Computed values

We ran DFT-HSE06 on C11H16O5 [P-1] and found that its calculated band gap is 5.09 eV.
We ran DFT-HSE06 on triclinic UHgTl$_{2}$Cl$_{6}$ [P1, no. 1] and found that its calculated band gap is 2.95 eV.
We ran DFT-HSE06 on LaCuSbO [P4/nmm] and found that its calculated band gap is 0.00 eV.
We ran DFT-r2SCAN on tetragonal ZnPd$_{2}$Ni [I4/mmm, no. 139] and found that its calculated band gap is 0.00 eV.
When RaCoF4 [P21] is calculated with DFT-HSE06, the calculated band gap is 5.13 eV.
When monoclinic BiCl [C2/m, no. 12] is calculated with r²SCAN+rVV10, the calculated band gap is 0.72 eV.
We ran DFT-HSE06 on triclinic WFeMn$_{2}$O$_{6}$ [P1, no. 1] and found that its calculated band gap is 2.21 eV.
When cubic BaNa$_{6}$Br$_{8}$ [Fm$\bar{3}$m, no. 225] is calculated with DFT-HSE06, the calculated band gap is 5.32 eV.